1. ZnBeTe2 (P-4m2): derived from HSE06, and from the study of doping limits (r2SCAN, against HSE06's band edges) energy span from the hole-doping limit to the electron-doping limit 2.40 eV
2. Be2 Pt3 Zn1 (P4/mmm), (0 0 1) surface: r²SCAN (remark: on (001), S next to Zn, H to Pt) r2SCAN activation energy for dissociation of adsorbed H2S 0.20 eV, r2SCAN dissociative adsorption energy of H2S (adjacent fragments) -1.79 eV, energy of the H2S dissociation transition state with the r2SCAN functional -0.206 eV
3. CdZn2Te3 (Cc), (010) surface: the study of adsorption in HSE06 (starting from r2SCAN+rVV10's structures) HSE06 ΔE_ads(O) 2.18 eV, HSE06 ΔE_ads(S) 0.68 eV, E_ads(O) − E_ads(S) (HSE06) 1.50 eV
4. MgHgS2 (I-42d): HSE06 calculated direct gap E_g^dir 2.26 eV, calculated band-gap energy (incl. SOC) 2.25 eV
5. Hg1 Mg2 S4 Zn1 (I-42m): r2SCAN+rVV10 E_form of the lowest-energy stoichiometric antisite pair 0.03 eV
6. Ca1 Co3 O14 P4 (P2_1/c): r2SCAN+U maximum magnetic moment on an individual atom 2.64 μB, magnetization 0.00 T, energy by which FM order is favored over the best competing order -2 meV per magnetic atom
7. SiAs4Te7 (P-3m1): HSE06 calculated direct gap E_g^dir 0.38 eV, calculated band-gap energy (incl. SOC) 0.21 eV
8. CdGa4Sb4S (Cm): HSE06+D3 magnetization M 0.00 μB/atom
9. Mo3 O8 Zn2 (P6_3mc): r2SCAN+U ΔE_f -1.85 eV per atom
10. Cd1 Li2 Si1 (P6_3/mmc): r²SCAN mass per unit volume 3.60 g/cc, decomposition energy ΔE_d (compound minus competing phases) -10 meV/atom, cohesive energy per atom 2.47 eV per atom, N(E_F) 0.08 per eV per atom
11. ScTi2N3 (P-3m1): r²SCAN bulk elastic modulus 266 GPa
12. B4 Th1 (P4/mbm), (2 0 1) surface: r2SCAN+rVV10 work function φ 3.25 eV
13. Fe1 Sb2 Se4 (C2/m), (0 0 1) surface: r2SCAN+rVV10 surface energy 0.22 J/m^2
14. O41 Sr7 Te12 V4 (P-1), Co_Te center: the study of a defect (r2SCAN, against HSE06's band edges) defect formation energy at mid-gap under the most favorable growth conditions 1.95 eV
15. ordered GaSb0.25As0.75 (P-43m), P_i center: the study of a defect (r2SCAN+rVV10, against HSE06's band edges) defect formation energy at mid-gap under the most favorable growth conditions 3.24 eV, midgap interstitial formation energy E_form relative to the elemental phase 2.63 eV
16. Ge23 N24 Sn1 V72 (Fmm2): r²SCAN mass per unit volume 6.77 g/cc, decomposition energy ΔE_d (compound minus competing phases) 20 meV/atom, cohesive energy per atom 5.33 eV per atom, N(E_F) 0.59 per eV per atom
17. Fe1 Ge3 Hf3 (C2/m): r²SCAN maximum magnetic moment on an individual atom 2.07 μB, magnetization 0.00 T, abs((N_↑ − N_↓)/(N_↑ + N_↓)) at E_F 0.00 %, energy by which FM order is favored over the best competing order -44 meV per magnetic atom
18. In7AlSb8 (F-43m): r²SCAN mass per unit volume 5.44 g/cc, decomposition energy ΔE_d (compound minus competing phases) 8 meV/atom, cohesive energy per atom 2.79 eV per atom
19. Mg2Cd2Te3Se (P-4m2): r2SCAN+rVV10 magnetization M 0.00 μB/atom
20. Cu1 O32 S7 Te8 (P1): r²SCAN (remark: the magnetic order is undecided) maximum magnetic moment on an individual atom 0.70 μB, magnetization 0.02 T, energy by which FM order is favored over the best competing order 0.0 meV per magnetic atom
21. B1 Ce1 Ir2 (I4_1/amd): r²SCAN shear modulus of elasticity 48 GPa, elastic modulus (E) 133 GPa
22. Al1 Cu1 Zr4 (P4/mmm), (1 0 3) surface: r²SCAN surface energy 1.70 J/m^2
23. orthorhombic Sr2Si (Pnma): r²SCAN calculated bandgap 0.63 eV
24. Ga2Ti2O7 (P21/c), (100) surface: r²SCAN surface energy 0.81 J/m^2
25. Cd1 Dy2 S4 (Fd-3m): r2SCAN+rVV10 mean atomic volume 25.0 A^3/atom
26. In2 Ni2 Sc1 (P-3m1): r²SCAN mass per unit volume 7.42 g/cc, decomposition energy ΔE_d (compound minus competing phases) 13 meV/atom, cohesive energy per atom 4.03 eV per atom, N(E_F) 0.34 per eV per atom
27. Bi1 Se2 (C2/m), (0 0 1) surface: r2SCAN+rVV10 (remark: from the mean of two unlike faces) semilocal EA 3.96 eV, IE (semilocal DFT) 4.81 eV
28. Ba1 Co1 Er2 O5 (Immm), V_O^× center, oxygen-rich environment: r2SCAN+U formation energy 5.22 eV
29. Fe3 Ge1 Te2 (P6_3/mmc), (0001) surface: r²SCAN O adsorption energy (r2SCAN) 1.776 eV
30. O4 Sc1 V1 (Cmcm), ion: Cu, by: interstitial, directions: 1: HSE06 (on a learned potential's structures, which DFT didn't relax again where its forces were small, with any size correction from that potential's own relaxations, and in HSE06's lattice) HSE06 migration barrier of interstitial Cu along the lowest-energy path 1.411 eV
31. Cd2 O7 P2 (P-1): r2SCAN+rVV10 energy separation to the next conduction band at the CBM 2.42 eV, smallest separation ΔE_min to the next band for near-edge hole states 0.04 eV, lowest hole effective mass in any crystal direction 1.76 m0, hole effective mass in the heaviest direction 11.49 m0, depth of the highest opposite-spin valence state below the valence band maximum 0.00 eV, energy separation to the next band at the valence band maximum 0.16 eV
32. Mg2ZnSe2S (Cmc21): HSE06+D3 calculated bandgap 3.71 eV